{"compound": "Rb₂AgAsF₆", "space_group": "#225", "system": "on the lattice of Rb2NaAsF6", "method": "DFT-HSE06", "theoretical smallest direct gap [eV]": 4.703}
{"compound": "MgZn₄Se₂Te₃", "space_group": "#119", "system": "+2.4% uniaxial strain along [001]", "method": "DFT-r2SCAN", "theoretical smallest direct gap [eV]": 1.631}
{"compound": "In₂ZrF₆", "space_group": "#164", "system": "-3.6% biaxial strain in the (0001) plane, other dimensions held", "method": "r2SCAN+rVV10", "theoretical smallest direct gap [eV]": 3.799}
{"compound": "CuAgZnGeS₄", "space_group": "#82", "method": "DFT-HSE06", "theoretical smallest direct gap [eV]": 1.608}
{"compound": "Rb₂I₂BrCl", "space_group": "#8", "system": "+3.38% shear strain between [001] and [010]", "method": "DFT-HSE06", "theoretical smallest direct gap [eV]": 3.013}
{"compound": "ZrTiSnSe₆", "space_group": "#156", "system": "+0.5% uniaxial strain along [0001]", "method": "HSE06+D3", "theoretical smallest direct gap [eV]": 0.927, "energy relative to the unstrained cell [meV/atom]": 0.053, "uniaxial stress, positive in tension [GPa]": 0.117}
{"compound": "Sc₂ZnSnO₆", "space_group": "#146", "system": "+2% uniaxial strain along [0001], other dimensions held", "method": "TASK", "theoretical smallest direct gap [eV]": 4.657}
{"compound": "27R-SiC", "space_group": "R3m", "system": "+1% uniaxial strain along [0001]", "method": "GFN1-xTB (tight binding)", "theoretical smallest direct gap [eV]": 3.047, "experiment": "unstrained SiC (cubic, F-43m): smallest direct gap = 6.0 eV (300 K)"}